Computed values

Formula & Space group & Method & Remark & E$_f$ [eV/atom] \\
\hline
ZnRhSr$_2$ & Amm2 & TM & doubtful: it includes the strain energy of another functional's geometry & -0.17 \\